First-principles data

ωB97M-V without VV10//ωB97X-D3(BJ) run on gaseous c-C4F8O, name: octafluorotetrahydrofuran finished: total dipole moment = 0.26 D, rotationally averaged electronic polarisability in the static limit = 8.50 Å^3
ωB97M-V without VV10//ωB97X-D3(BJ) run on gaseous Mg(NH2)(NEtMe), name: amido(ethylmethylamido)magnesium finished: total dipole moment = 0.64 D
ωB97M-V without VV10//ωB97X-D3(BJ) run on gaseous Mo(PhEt), name: (ethylbenzene)molybdenum finished: total dipole moment = 2.97 D
scalar-relativistic r2SCAN run on P + Cl system (two neutral atoms in free space), lowest-energy state found, μ > 0 for Cl(δ+) polarity finished: permanent dipole moment (PDM) at R = 0.15 Å = -1.31 D, permanent dipole moment (PDM) at R = 0.2 Å = -0.78 D, permanent dipole moment (PDM) at R = 0.25 Å = 0.32 D, permanent dipole moment (PDM) at R = 0.3 Å = 0.46 D, permanent dipole moment (PDM) at R = 0.35 Å = 0.12 D, permanent dipole moment (PDM) at R = 0.4 Å = 0.55 D
scalar-relativistic r2SCAN run on Cr + Tl system (two neutral atoms in free space), lowest-energy state found, μ > 0 for Tl(δ+) polarity finished: permanent dipole moment (PDM) at R = 0.3 Å = -2.41 D, permanent dipole moment (PDM) at R = 0.35 Å = 2.53 D, permanent dipole moment (PDM) at R = 0.4 Å = 2.90 D, permanent dipole moment (PDM) at R = 0.45 Å = 2.64 D, permanent dipole moment (PDM) at R = 0.5 Å = 0.31 D, permanent dipole moment (PDM) at R = 0.6 Å = -3.23 D
ωB97M-V without VV10//ωB97X-D3(BJ) run on gaseous RuOBr3, name: tribromooxoruthenium finished: total dipole moment = 0.73 D
ωB97M-V without VV10//ωB97X-D3(BJ) run on gaseous ZrCl2I, name: dichloroiodozirconium finished: total dipole moment = 0.18 D
PBE0-D3(BJ) run on gaseous Ga(tBu)Cl2 finished: permanent dipole moment = 3.36 D, highest occupied molecular orbital (HOMO) energy = -7.89 eV, calculated HOMO-LUMO energy gap = 6.72 eV, E_ZPVE = 324.3 kJ mol⁻¹, standard entropy S° at 298 K = 429 J/(mol K), harmonic wavenumber of the strongest infrared band = 422 cm⁻¹